hexagonal Hf3Co2Cu3 in P-62m, #189 by PBEsol -> average DOS within approximately ±0.4 eV of the Fermi level 0.749 states/eV per atom
MoN in P63/mmc, Zn substituting for Mo (site 1 of 2), 25% Zn by r2SCAN -> average DOS within approximately ±0.4 eV of the Fermi level 0.252 states/eV per atom